Al₃NiPt₂Zr₂Hf in Cm / SevenNet-l3i5 (machine-learned potential) / ΔH_f: -0.93 eV atom⁻¹
Pb₂HfCaO₆ in F4̄3m / HSE06 (remark: doubtful: two programs disagree under PBEsol) / ΔH_f: -2.08 eV atom⁻¹
AuBa₂O₂I in R3̄m / LAK (remark: doubtful: it includes the strain energy of another functional's geometry) / ΔH_f: -2.23 eV atom⁻¹
InAgCoSb in P2/m / SevenNet-0 (machine-learned potential) / ΔH_f: 0.12 eV atom⁻¹